At the HSE level, missing N atom near the interface of a Si₃N₄ film on Si(111) (3-coordinated site (all Si) in amorphous Si₃N₄, 3.6 Å away from interface 2) (remark: one site in one model; a metastable level; the glass itself may hold the carrier; the carrier is trapped on other atoms nearby; not converged with the cell's size; this method missed its lab check) shows a (+3/+2) charge transition level above the Si VBM of 0.05 eV, a trap depth below the Si conduction band, +3/+2 transition of 1.07 eV, an E(+3/+2) − E_V, with E_V of amorphous Si₃N₄ of 1.38 eV, an E_c − E(+3/+2), amorphous Si₃N₄ of 3.06 eV, a (0/-1) charge transition level above the Si VBM of 1.01 eV and a trap depth below the Si conduction band, 0/-1 transition of 0.12 eV.

According to HISS, missing O atom near the interface of an Al₂O₃ film on Si(001) (defect 5.4 Å deep in amorphous Al₂O₃ from its interface (no. 1) with the top surface of (001)-oriented Si, at a site bound to 4 Al) (remark: one site in one model; a metastable level in HSE06; the same calculation in HSE06 missed its lab check) has a (+1/0) charge transition level above the Si VBM of 1.25 eV.

According to r²SCAN, an O vacancy near the interface of a HfO₂ and SiO₂ bilayer on Si(001), HfO₂ outermost (interface no. 4, lower (001) face of Si/amorphous SiO₂, 2.2 Å from the interface into the SiO₂, site coordinated by 2 Si) (remark: one site in one model; one charge is only metastable; a nearby site is lower; a lower state of another sort isn't counted; the same calculation in HSE06 missed its lab check) has a (+2/+1) charge transition level above the Si VBM of -0.98 eV.

At the TASK level, an O vacancy near the interface of a ZrO₂ and SiO₂ bilayer on Si(001), ZrO₂ outermost (2.2 Å past interface 1, in the a-SiO₂ film covering the top (001) face of Si, site's bonded neighbours: 2 Si) (remark: one site in one model; one charge is only metastable; not converged with the cell's size; the same calculation in HSE06 missed its lab check) shows a (+2/+1) charge transition level above the Si VBM of -1.34 eV, a (+2/0) charge transition level above the Si VBM of -1.01 eV and a (+1/0) charge transition level above the Si VBM of -0.68 eV.